H_i near the SiO$_{2}$/GaN(1$\bar{1}$00) interface, 5.7 Å into the GaN from interface 1, bonded to 1 Ga + 1 N at charge +1, bonded to 3 Ga at charge -1 / HSE06 (remark: one site in one model; the H stays a proton, with its electrons on the stack's own atoms; this method missed its lab check) / isotropic hyperfine coupling constant A$_{iso}$ of the 69Ga nucleus with the most spin density, charge state 0: 1993.0 MHz